tungsten carbide (P-6m2), cleavage along the (0001) plane, WC-type structure, cut between atomic planes 1.42 Å apart, with C outermost on one side and W on the other by r2SCAN+rVV10 on r2SCAN geometries (remark: not checked against measurements) → relaxed cleavage energy (sum over both faces, 1×1 cell) 10.76 J m-2, rigid decohesion energy (sum over both surfaces, no relaxation) 13.17 J m-2, rigid-block cohesive strength estimated at the separation of maximum traction in r2SCAN 100.5 GPa
O-vacancy defect near the interface of an amorphous HfO2 film on amorphous InGaZnO4, 4.0 Å into the amorphous InGaZnO4 from interface 1, at a site bonded to 3 Ga by r2SCAN (remark: one site in one model; shallow levels aren't counted; includes a wider rearrangement of the stack; a lower structure may be missing) → charge state stable throughout the band gap of amorphous InGaZnO4 2 e
clean TiN (100) facet, reaction PhSH → SPh* + H* (by S-H scission, on the surface's metal atoms; PhSH = benzenethiol), 1.16 nm² cell by optB88-vdW//r2SCAN+rVV10 (remark: r2SCAN+rVV10 missed its lab check on barriers; a structure isn't fully relaxed) → activation barrier from the adsorbed state 0.39 eV, TS energy relative to separated reactants -0.79 eV
the gas-phase ion-pair formation e⁻ + SnH(CF3) → SnH⁺ + CF3⁻ + e⁻ by r2SCAN-D4//ωB97X-D3(BJ) (remark: not checked against measurements) → minimum energy thermochemically required for the reaction at 0 K 8.13 eV
unmodified ruthenium (0001), ordered monolayer of the thiol C11H22S (R-SH → RS* + ½ H2, R = undec-10-enyl) by BEEF-vdW on rev-vdW-DF2 geometries (remark: this kind of calculation missed its lab check) → packing density with the lowest energy per molecule among 3.97, 4.54 and 5.29 5.29 molecules/nm²
aqueous cleavage of the Si-H bond of Si(BH3⁻)(SiH3)(OH)-H (a cluster model of silicon with boron) by HF, 3 further explicit waters, etchant at 1 mol/L, associative path by ωB97M-V/SMD//B3LYP-D4 (remark: this method missed its lab check) → contribution of the gas-phase electronic energy to Δ‡G at T = 25 °C 87.9 kJ mol⁻¹, implicit solvation term in ΔG‡ (25 °C) -24.1 kJ mol⁻¹, ΔZPVE term in ΔG‡ (25 °C) -3.0 kJ mol⁻¹, thermal enthalpy contribution to ΔG‡ at 25 °C -0.6 kJ mol⁻¹, −TΔS‡ at 25 °C 49.2 kJ mol⁻¹
gas-phase reaction LaI3 + H2O → LaI2(OH) + HI by r2SCAN-D4//PBE0-D3(BJ) (remark: not checked against measurements) → reaction enthalpy change, ΔH_rxn (298 K) 29.3 kJ mol⁻¹
amorphous indium gallium zinc oxide with an atomic ratio of In:Ga:Zn = 1:2:1, O atom (neighbours Ga at 1.87 Å (which has 4 O), In at 2.05 Å (4 O), In at 2.22 Å (6 O); 2.31 Å from the defect) at an O vacancy holding one H (charge +1; as H on metal; the missing O was bonded to 3 In and 1 Ga; nearest metals In at 1.9 Å, In at 2.5 Å, In at 2.6 Å, Ga at 2.7 Å and Zn at 3.0 Å) by r2SCAN (remark: not checked against measurements; a learned potential made the glass; includes a lasting rearrangement of the glass; without the cell's charged background, about 0.2 eV higher per unit of positive charge; with the core hole its sign may differ) → initial-state O 1s core-level shift (CLS) from the mean O binding energy in the defect-free film 0.37 eV, O 1s binding energy shift in the initial-state approximation, relative to the same atom without the defect 0.85 eV
Ru + Lu system (two neutral atoms in free space), lowest electronic state found, spin-unrestricted by scalar-relativistic r2SCAN → expectation value of S² at a separation of 0.35 Å 0.76, expectation value of S² at a separation of 0.4 Å 3.76, expectation value of S² at a separation of 0.45 Å 0.75, expectation value of S² at a separation of 0.5 Å 0.75, expectation value of S² at a separation of 0.6 Å 0.75, expectation value of S² at a separation of 0.7 Å 0.76
Ge(100)-p(2×2) (bare surface, buckled dimers), reaction PCl3 → PCl2* + Cl*, 1.28 nm² cell, gas at 10 Pa by transition-state theory on r2SCAN+rVV10 (remark: this method missed its lab check on sticking probabilities; a lower path may exist) → Arrhenius parameter Ea for the rate constant from the adsorbed state at 250 °C 0.37 eV, log10(A / s⁻¹) for the reaction from the adsorbed state at 250 °C 13.0, log k (base 10, k in s⁻¹) for the surface reaction from the adsorbed state at 250 °C 9.4, base-10 logarithm of the reverse rate coefficient in s⁻¹ at 250 °C -3.6, log10 of the forward rate per site in s⁻¹ at 250 °C, ignoring the reverse reaction 4.2
sinoite (disilicon dinitride oxide), La at an interstitial site, in the lowest form on its migration path by PBEsol (remark: not checked against measurements) → lowest principal value of the elastic dipole tensor for q = +3, EF = E_VBM (positive = expansive) -3.0 eV, second-largest principal value of the elastic dipole tensor Pij at q = +3 with the Fermi level at the valence band edge (positive sign for expansion) 1.3 eV, maximum eigenvalue of the elastic dipole tensor Pij for q = +3 and EF = E_VBM (positive = expansive) 9.8 eV
monoclinic hafnium oxide, Hf-site Be, net spin 0 μB at charge 0 and 1 μB at charge -1, in a metastable form at charge 0 by r2SCAN (remark: it has rearranged away from the named sites; the same atoms are lower as another defect; one charge is never the lowest (negative U)) → mass-weighted structural difference ΔQ = (Σ mi ΔR_i²)^½ between charge states 0 and -1 5.07 amu^½ Å, largest atom displacement on changing charge state, 0/-1 0.56 Å
the reaction SiH2* → SiH* + H* on Si-terminated tetragonal MoSi2(112) by RPBE//rev-vdW-DF2 (remark: the surface itself rearranges; no saddle, as the path falls straight to the products) → proposed-path barrier height above the adsorbed initial state 0.64 eV
amorphous indium gallium zinc oxide with an atomic ratio of In:Ga:Zn = 4:2:3, H atom (neighbours Zn at 1.61 Å (which has 3 O), Zn at 2.01 Å (4 O); nearest O at 2.33 and 2.59 Å) at interstitial H (charge -1; as H on metal; nearest metals Zn at 1.6 Å, Zn at 2.0 Å, Ga at 2.5 Å, In at 3.2 Å and In at 3.2 Å) by HSE06 on r2SCAN geometries (remark: such values missed their lab check, which had only other elements; a learned potential made the glass; usually not the lowest form at this charge) → ²H NMR quadrupolar coupling parameter C_Q 0.051 MHz, ηQ 0.26
diamond (carbon), substitutional Cu, in its lowest form at each charge by HSE06 → variation in defect formation energy with Fermi level at the top of the valence band, charge state -1, isotropic volume change of -1.5% 408 meV, variation in defect formation energy with Fermi level at the top of the valence band, charge state -1, isotropic volume change of +1.5% -400 meV, E_f(ε) − E_f(0) for charge state q = -1 with EF at the VBM, biaxial strain ε = -2% in the (001) plane, most favorable orientation 600 meV, E_f(ε) − E_f(0) for charge state q = -1 with EF at the VBM, biaxial strain ε = +2% in the (001) plane, most favorable orientation -1309 meV, ΔE_form (-1% strain, uniaxial stress ∥ [110], q = -1, EF at VBM, most stable orientation) 131 meV, ΔE_form (+1% strain, uniaxial stress ∥ [110], q = -1, EF at VBM, most stable orientation) -402 meV
rhodium, Mo–vacancy pair moving on the Rh sublattice, path: the lowest for long-range travel by r2SCAN (remark: the same calculation in PBEsol missed its lab check) → migration volume (positive if pressure raises the barrier) 2.2 Å³, strain derivative of the migration barrier for biaxial strain in the (111) plane (tensile positive), minimum over orientations -61 meV/%, biaxial strain sensitivity of the activation energy for migration, (111) plane, tension positive, signed maximum over orientations -52 meV/%, lower limit over orientations of the slope of hopping barrier versus tensile strain, uniaxial loading along [100] -104 meV/%, maximum strain derivative of the migration barrier over orientations, uniaxial stress along [100] (tensile strain positive) 30 meV/%
amorphous oxide of Ga and Zn in the atomic ratio 1:5, O atom (of a hydroxyl; neighbours Zn at 2.01 Å (which has 4 O), Zn at 2.09 Å (4 O), Zn at 2.18 Å (4 O); H at 0.969 Å; 0.97 Å from the defect) at interstitial H (charge +1; as a hydroxyl; nearest metals Zn at 2.6 Å, Zn at 2.7 Å, Zn at 2.8 Å, Zn at 3.0 Å and Zn at 3.0 Å) by LAK on r2SCAN geometries (remark: such values missed their lab check; a learned potential made the glass; includes a lasting rearrangement of the glass) → NQCC C_Q for ¹⁷O -6.50 MHz, ηQ 0.30
gas-phase dissociation GaMeF⁺ → GaMe + F⁺ by ωB97M-V//ωB97X-D3(BJ) (remark: not checked against measurements) → ΔE_diss(0 K) 14.14 eV
Si4O5N2 on Si(001), Si dangling bond (backed by three Si, a model of the Pb1 centre) near the interface, 1.1 Å into the Si from interface 2 by HSE06 (remark: one site in one model) → net magnetic moment (spin only) in charge state 0 1 Bohr magnetons, d_min of the Si atom (bond to Si, q = 0) 2.317 Å, IAO-based partial atomic charge on Si at total charge 0 -0.07 e, highest Hirshfeld atomic spin density, on Si, q = 0 0.56 Bohr magnetons
gas-phase dissociative ionization e⁻ + Et2S2 → CH3CH2SS + C2H5⁺ + 2 e⁻, parent molecule: diethyl disulfide by r2SCAN-D4//ωB97X-D3(BJ) (remark: not checked against measurements) → minimum energy thermochemically required for the reaction at 0 K 10.43 eV
gaseous NHBr2, name: dibromoamine by binary-encounter-Bethe (BEB) theory on Hartree-Fock orbitals with an ωB97M-V threshold (remark: not checked against measurements) → σ_max (total electron-impact ionization) 9.89 Å², electron ionization (EI) cross-section peak energy 67 eV
tetragonal (P42/nmc) HfO2 with Al on 12.5% of the cation sites, Ti on 6.25% of the cation sites and compensating vacancies on 3.12% of the O sites, stress-free, one quasi-random Hf26Al4Ti2O62 cell by r2SCAN (remark: not checked against measurements; the tetragonal cell is distorted, and is tetragonal only on average) → shortest axis of the pseudocubic unit cell 5.026 Å, intermediate pseudocubic lattice parameter 5.032 Å, longest pseudocubic lattice parameter 5.180 Å
glassy InGaZnO4, In atom (bonded to 5 O at 2.10 to 2.18 Å), defect-free, quenched sample 4 by r2SCAN (remark: such values missed their lab check, which had only other elements; a learned potential made the glass) → ¹¹⁵In quadrupolar coupling constant C_Q 107 MHz, ηQ 0.21
bare Mo(110) vs. a-SiO2 (4.1 OH/nm²), initial uptake of MoCl5 after the inhibitor 3-hexyne (100 Pa; a full layer wherever it stays), precursor at 10 Pa by transition-state theory on rev-vdW-DF2//r2SCAN+rVV10 (no better than guessing on published processes) (remark: this method missed its lab check on sticking probabilities; first steps on ideal surfaces, not a film's selectivity; one patch of a glass that a learned potential made; the limits are for a further step that takes 1 s or no time; the slab has a lower form; this approach missed its lab check on selectivity; uptake on Mo(110) is rough; uptake on SiO2 may be too low) → lower limit of the common logarithm of the Mo(110)-to-SiO2 uptake-rate ratio at 250 °C -1.0, lower limit of the common logarithm of the Mo(110)-to-SiO2 uptake-rate ratio at 400 °C -3.8, lower limit of the common logarithm of the Mo(110)-to-SiO2 uptake-rate ratio at 550 °C -5.6, upper end of the range of log10(rate on Mo(110) / rate on SiO2) for uptake at 250 °C 1.8, upper end of the range of log10(rate on Mo(110) / rate on SiO2) for uptake at 400 °C 1.7, upper end of the range of log10(rate on Mo(110) / rate on SiO2) for uptake at 550 °C 1.4
the reaction TaNBr4* → TaNBr3* + Br* on N-terminated ε-TaN(10-11) by rev-vdW-DF2 (remark: this method missed its lab check) → activation energy from the adsorbed reactant 0.18 eV
gas-phase reaction GaMe2(OiPr) + H2O → GaMe2(OH) + iPrOH by transition-state theory on r2SCAN-D4//PBE0-D3(BJ) (remark: not checked against measurements; the saddle lies below the separated products; the reactants first form a complex; the barrier from the reactants' complex may be much higher) → lg(k′/s⁻¹) at 300 °C and 100 Pa coreactant partial pressure, pseudo-first-order 6.1, lg(k′/s⁻¹) at 400 °C and 100 Pa coreactant partial pressure, pseudo-first-order 5.5
CN on Mo(321) with 9.0 preadsorbed C atoms per nm², 1.11 nm² cell by optB88-vdW//rev-vdW-DF2 (remark: the same calculation in rev-vdW-DF2 missed its lab check on clean surfaces; the surface itself rearranges; the layer rearranges into a higher form than its reference, and a lower one may exist; the search may have missed a lower arrangement of the layer; may include a further rebuilding of the surface) → energy of formation from CH4(g), NH3(g) and H2(g) 1.02 eV, adsorption energy difference from the bare surface (positive if weaker) 0.65 eV
SbI3/α-cristobalite SiO2(101), single-silanol density 4.9 nm⁻², coverage 0.61 per nm², intact by HSE06-D3//r2SCAN+rVV10 (remark: the same calculation in r2SCAN+rVV10 missed its lab check) → adsorption energy (negative if bound) -1.04 eV
Sc-site Ti at the [001] symmetric tilt Σ5 (210) boundary in the L1₂ intermetallic Al3Sc, one solute atom per 1.12 nm² by PBEsol (remark: not checked against measurements) → segregation energy at the most stable site, relative to a substitutional site in bulk Al3Sc (negative = favorable segregation) -0.06 eV
clean Si-Co-Si trilayer-terminated CoSi2(111), C atom (in C4CoO4; bonded to O and Co, and to Co and Si of the surface) of reacted Co2(CO)8 (split into 2 × C4CoO4 (on Co and Si)), coverage 0.91 per nm² by PBEsol ΔSCF on r2SCAN+rVV10 geometries (remark: not checked against measurements; other products may be lower) → C 1s core-electron binding energy shift (ΔCEBE) from the C with bonded neighbours O and Co in Co2(CO)8 vapour, once the pre-adsorption work function is added to the surface value -2.76 eV
otherwise H-covered Si(111), band of the rock of GeH3 bonded to Si (mixed with the motion of the slab's own bonds; 2 modes per cell) at the reacting site after the step GeH4(g) → GeH3* + H* (at two neighbouring top atoms (bare Si and bare Si)), 1.2 nm² cell by r2SCAN+rVV10 (remark: the product may have lower forms; less sure, as it couples to atoms that were held) → contrib. of named motion to band 74 %
gas-phase reaction Co(iPr-fmd)2 → Co(iPr-fmd) + iPr-fmd, iPr-fmd: N,N'-diisopropylformamidinato by ωB97M(2)//PBE0-D3(BJ) (remark: not checked against measurements) → bond strength as the dissociation enthalpy at T = 298 K 396.5 kJ mol⁻¹